Simulation summary

paraelectric SbSI [Pnma] was studied in G0W0 with spin-orbit coupling, where its computed band gap equals 2.26 eV. In the lab, it shows an optical gap of 1.95 eV (paraelectric, 300 K, optical absorption edge).

Within hybrid DFT (HSE06), Ag2CdSnTe2Se2 [C2] is found to have a computed band gap of 0.67 eV.

α-zinc pyrovanadate [C2/c] was studied in hybrid DFT (HSE06), where its computed band gap equals 4.04 eV.

CaZn2P2 [P-3m1] was studied in hybrid DFT (HSE06), where its computed band gap equals 1.55 eV.

Within GW (G0W0 from r2SCAN), tetracalcium trialuminate [I-43m] (start: r²SCAN) is found to have a computed band gap of 6.75 eV.

MgSnSb2 [I-42d] was studied in hybrid DFT (HSE06), where its computed band gap equals 1.03 eV.

Mg7In8MoF40 [P-1] was studied in DFT (r2SCAN), where its computed band gap equals 0.00 eV.

Within r2SCAN+rVV10, La2(CN2)3 [C2/c] is found to have a computed band gap of 3.16 eV.

Within hybrid DFT (HSE06), Ga4SnS7 [Pc] is found to have a computed band gap of 3.32 eV. When it is measured, the band gap is 3.1 eV (monoclinic).

Within GW (G0W0 from r2SCAN), Ba4Nb2WO12 [R3m] (start: r²SCAN) is found to have a computed band gap of 4.55 eV.

Within hybrid DFT (HSE06), MnPt7N16 [R-3] is found to have a computed band gap of 1.21 eV.

β-lithium beryllium silicate was studied in evGW0, where its computed band gap equals 10.16 eV.

Li3LaAs2 [P-3m1] was studied in HSE06+D3, where its computed band gap equals 0.70 eV.

Sr3In11 [Immm] was studied in r2SCAN+rVV10, where its computed band gap equals 0.00 eV.

CdAlAsS [R3m] was studied in hybrid DFT (HSE06), where its computed band gap equals 2.19 eV.

Within DFT (r2SCAN), BaMo(AsO4)2 [C2/m] is found to have a computed band gap of 0.58 eV.